Calculated properties

Compound; System; Functional; Remark; Result
one Se atom on free-standing graphene with one divacancy (V2); at the transition state for passing through; r2SCAN+rVV10; "bonds of the sheet break open; within the noise"; 3rd-highest guest vibrational wavenumber in the frozen-sheet harmonic approximation, imaginary as negative -85 cm-1
one B atom on free-standing monolayer h-BN with a four-atom hole (one N and its three neighbours) whose 6 rim atoms are replaced by O; where it lands; r2SCAN+rVV10; -; "harmonic wavenumber ν̃ of the highest-frequency guest mode (rigid membrane) 1206 cm-1; 2nd largest harmonic wavenumber from the guest-only partial Hessian (sheet frozen) 469 cm-1; 3rd highest harmonic vibrational frequency of the guest (sheet fixed) 306 cm-1"
one Ne atom on suspended graphene containing a double vacancy with its 4 rim C atoms replaced by N; at the transition state for passing through; r2SCAN+rVV10; -; "harmonic wavenumber ν̃ of the highest-frequency guest mode (rigid membrane) 466 cm-1; 2nd largest harmonic wavenumber from the guest-only partial Hessian (sheet frozen) 447 cm-1; ν‡ along the reaction coordinate (sheet held fixed) 238 cm-1"
one H atom on free-standing monolayer h-BN with a four-atom hole (one N and its three neighbours) whose 6 rim atoms each carry one H; at the transition state for passing through; r2SCAN+rVV10; changing places with one of the sheet's atoms may be far easier; "harmonic wavenumber ν̃ of the highest-frequency guest mode (rigid membrane) 566 cm-1; 2nd largest harmonic wavenumber from the guest-only partial Hessian (sheet frozen) 424 cm-1; 3rd-highest guest vibrational wavenumber in the frozen-sheet harmonic approximation, imaginary as negative -256 cm-1"
one Si atom on free-standing h-BN monolayer with a V_4 pore (one N plus three neighbours removed) whose 6 rim atoms each bond one H; at the transition state for passing through; r2SCAN+rVV10; within the noise; 3rd-highest guest vibrational wavenumber in the frozen-sheet harmonic approximation, imaginary as negative -93 cm-1
lone F atom on unsupported graphene having a 21.8° tilt boundary of pentagon-heptagon defects; at the transition state for passing through; r2SCAN+rVV10; bonds of the sheet break open; "harmonic wavenumber ν̃ of the highest-frequency guest mode (rigid membrane) 880 cm-1; 2nd largest harmonic wavenumber from the guest-only partial Hessian (sheet frozen) 543 cm-1; 3rd-highest guest vibrational wavenumber in the frozen-sheet harmonic approximation, imaginary as negative -249 cm-1"
one NH3 molecule on free-standing monolayer h-BN with a 13-atom hole (the three rings about one B) whose 9 rim atoms each carry one H; at the transition state for passing through; r2SCAN+rVV10; within the noise; "10th largest harmonic eigenfrequency of the guest with the host lattice fixed 99 cm-1; 11th largest harmonic eigenfrequency of the guest with the host lattice fixed 26 cm-1; ν‡ along the reaction coordinate (sheet held fixed) 84 cm-1"